First-principles data

Formula  Symmetry  Functional  Remark  Energy of mixing ΔE_mix (reference states: InGaSeTe and InGaSTe, both in space group Cm) [meV/atom]
In₃Ga₃Se₂STe₃  P1  HISS  doubtful: it includes the strain energy of another functional's geometry  -0.135